First-principles data

monoclinic HfO2, La–Ba complex (LaHf–BaHf) by HSE06 hybrid DFT (remark: the host may rearrange around Ba_Hf–La_Hf(-1)) => μ_spin(q = -1) 0 μB